DFT results

Lu1 O1 Se1 in #12 | DFT (r2SCAN) | net spin moment: 0.00 Bohr magnetons per atom
ZnIn$_2$SnP$_4$ (zinc indium tin phosphide) in #121 | r2SCAN+rVV10 | net spin moment: 0.00 Bohr magnetons per atom
Ba$_2$ZnTaO$_6$ (barium zinc tantalum oxide) in #225 | r2SCAN+rVV10 | net spin moment: 0.10 Bohr magnetons per atom
V-Fe-Co compound V$_2$Fe$_6$Co in #139 | DFT (r2SCAN) | net spin moment: 1.52 Bohr magnetons per atom
CuAlSi2P4 in I-4 | DFT (r2SCAN) | net spin moment: 0.00 Bohr magnetons per atom
Bi2 Cl7 Se2 in #85 | r2SCAN+D4 | net spin moment: 0.00 Bohr magnetons per atom
MnV$_5$O$_{12}$ (manganese vanadium oxide) in #6 | r2SCAN+U | net spin moment: 0.44 Bohr magnetons per atom
Hg3CdO4 in P-43m | HSEsol | net spin moment: 0.00 Bohr magnetons per atom
ErCuO$_2$ (erbium copper oxide) in #194 | r2SCAN+U (remark: 4f moments left out) | net spin moment: 0.00 Bohr magnetons per atom
alpha-krypton difluoride in #139 | rev-vdW-DF2 | net spin moment: 0.00 Bohr magnetons per atom
sodium ditungstate (Na$_2$W$_2$O$_7$) in #36 | DFT (r2SCAN) | net spin moment: 0.00 Bohr magnetons per atom
Cu1 Fe1 Li1 S4 Sn1 in #6 | DFT (r2SCAN) | net spin moment: 0.00 Bohr magnetons per atom